DFT results

## YNi4Si in Cmmm, averaged over orientations, single crystal with fully diffuse surfaces, with the a axis shorter than b
r²SCAN + a Boltzmann size-effect model results
remark: not checked against measurements; its bulk resistivity comes from a calculation that missed its lab check
electrical resistivity at T = 295 K for a square cross-section interconnect line with 5 nm width: 38.7 μΩ·cm
electrical resistivity at T = 295 K for a square cross-section interconnect line with 10 nm width: 26.8 μΩ·cm
electrical resistivity at T = 295 K for a square cross-section interconnect line with 20 nm width: 20.8 μΩ·cm
electrical resistivity at T = 295 K for a square cross-section interconnect line with 50 nm width: 17.3 μΩ·cm

## yuanjiangite (AuSn), grain-boundary-free, perfectly rough surfaces (p = 0), orientationally averaged
PBEsol + a Boltzmann size-effect model results
remark: not checked against measurements; its bulk resistivity comes from a calculation that missed its lab check
electrical resistivity at T = 295 K for a square cross-section interconnect line with 5 nm width: 32.5 μΩ·cm
electrical resistivity at T = 295 K for a square cross-section interconnect line with 10 nm width: 21.4 μΩ·cm
electrical resistivity at T = 295 K for a square cross-section interconnect line with 20 nm width: 15.9 μΩ·cm
electrical resistivity at T = 295 K for a square cross-section interconnect line with 50 nm width: 12.7 μΩ·cm

## Ta2AlC MAX phase in P63/mmc, grain-boundary-free, perfectly rough surfaces (p = 0), orientationally averaged
r²SCAN + a Boltzmann size-effect model results
remark: not checked against measurements; its bulk resistivity comes from a calculation that missed its lab check
electrical resistivity at T = 295 K for a square cross-section interconnect line with 5 nm width: 74.0 μΩ·cm
electrical resistivity at T = 295 K for a square cross-section interconnect line with 10 nm width: 48.4 μΩ·cm
electrical resistivity at T = 295 K for a square cross-section interconnect line with 20 nm width: 35.5 μΩ·cm
electrical resistivity at T = 295 K for a square cross-section interconnect line with 50 nm width: 28.1 μΩ·cm

## hexagonal Laves phase ReBe2, (11-20)-oriented single crystal, current direction [0001], completely diffuse boundary scattering at the surfaces
r²SCAN + a Boltzmann size-effect model results
remark: not checked against measurements; its bulk resistivity comes from a calculation that missed its lab check
electrical resistivity at T = 295 K for a square cross-section interconnect line with 5 nm width: 22.9 μΩ·cm
electrical resistivity at T = 295 K for a square cross-section interconnect line with 10 nm width: 17.1 μΩ·cm
electrical resistivity at T = 295 K for a square cross-section interconnect line with 20 nm width: 14.2 μΩ·cm

## θ-CuGa2 in P4/mmm, grain-boundary-free, perfectly rough surfaces (p = 0), orientationally averaged
PBEsol + a Boltzmann size-effect model results
remark: not checked against measurements; its bulk resistivity comes from a calculation that missed its lab check
electrical resistivity at T = 295 K for a square cross-section interconnect line with 5 nm width: 26.8 μΩ·cm
electrical resistivity at T = 295 K for a square cross-section interconnect line with 10 nm width: 16.8 μΩ·cm
electrical resistivity at T = 295 K for a square cross-section interconnect line with 20 nm width: 11.8 μΩ·cm
electrical resistivity at T = 295 K for a square cross-section interconnect line with 50 nm width: 8.80 μΩ·cm

## Li2RhGa in F-43m, grain-boundary-free, perfectly rough surfaces (p = 0), orientationally averaged
r²SCAN + a Boltzmann size-effect model results
remark: not checked against measurements; its bulk resistivity comes from a calculation that missed its lab check
electrical resistivity at T = 295 K for a square cross-section interconnect line with 5 nm width: 26.4 μΩ·cm
electrical resistivity at T = 295 K for a square cross-section interconnect line with 10 nm width: 17.1 μΩ·cm
electrical resistivity at T = 295 K for a square cross-section interconnect line with 20 nm width: 12.5 μΩ·cm
electrical resistivity at T = 295 K for a square cross-section interconnect line with 50 nm width: 9.74 μΩ·cm

## D022 TaPd3 in I4/mmm, (001) top surface, current along [100], single crystal with fully diffuse surfaces
r²SCAN + a Boltzmann size-effect model results
remark: not checked against measurements; its bulk resistivity comes from a calculation that missed its lab check
electrical resistivity at T = 295 K for a square cross-section interconnect line with 5 nm width: 27.8 μΩ·cm
electrical resistivity at T = 295 K for a square cross-section interconnect line with 10 nm width: 19.1 μΩ·cm
electrical resistivity at T = 295 K for a square cross-section interconnect line with 20 nm width: 14.2 μΩ·cm

## LiAg2Ge in Fm-3m, grain-boundary-free, perfectly rough surfaces (p = 0), orientationally averaged
r²SCAN + SOC + a Boltzmann size-effect model results
remark: not checked against measurements; its bulk resistivity comes from a calculation that missed its lab check; the phonons aren't converged
electrical resistivity at T = 295 K for a square cross-section interconnect line with 5 nm width: 36.5 μΩ·cm
electrical resistivity at T = 295 K for a square cross-section interconnect line with 10 nm width: 24.8 μΩ·cm
electrical resistivity at T = 295 K for a square cross-section interconnect line with 20 nm width: 19.0 μΩ·cm
electrical resistivity at T = 295 K for a square cross-section interconnect line with 50 nm width: 15.6 μΩ·cm